Simulation summary

Compound, Functional, Shear modulus [GPa], Young's modulus [GPa], experimental value
α-Si3N4, r2SCAN+rVV10, 144, 360, "Young's modulus = 320 GPa (α, ceramic); Si3N4 (P63/m): shear modulus = 122 GPa (ceramic, 298 K, hot-pressed with Y2O3 sintering aid)"